tantalum tin telluride TaSnTe₄ in P2/m | rVV10 | E_f: -0.2 eV/atom
cadmium mercury sulfide CdHg₂S₃ in Cm | DFT-PBEsol | density: 6.676 g/cm^3 | avg. NN distance r_NN: 2.534 Å | unit-cell parameter a: 7.190 Å | lattice constant b: 12.45 Å | c lattice constant: 7.187 Å | angle between the a and c axes of the conventional cell: 109.5 °